First-principles data

According to DFT-HSE06, the AgSr₂(001) surface (C2/m, no. 12) (t_film = 15.0 Å) (remark: doubtful: it includes the strain energy of another functional's geometry) has an E_surf of 0.44 J/m2.